Simulation summary

Task: estimate the LDA result for Mn₂CoPt (space group Cmmm, orthorhombic) (at the lattice parameters of Mn₂CoNi) (remark: doubtful).
Answer: max. atomic spin moment ms 0.000 μ_B

Task: estimate the rev-vdW-DF2 result for SnS₂O₈ (space group C2/m, monoclinic).
Answer: strong-absorption edge at α = 10 × 10⁴ cm⁻¹ 3.866 eV, reflectance at 589 nm 8.818 %, RI at 589 nm 1.845, optical extinction coefficient at a wavelength of 589 nm 0.000, RI at 193 nm 1.973 and optical extinction coefficient at a wavelength of 193 nm 0.271

Q: What does r2SCAN-L give for V₆Zn₂N (space group P4/mmm, tetragonal)?
A: The electronic density of states near the Fermi level (within about 0.2 eV) is 0.868 states/eV per atom.

Q: What does PBEsol give for CaCo₃CuB (space group P6/mmm, hexagonal) (+1.5% (0001) biaxial strain)?
A: The mean atomic volume is 12.4 Å3/atom.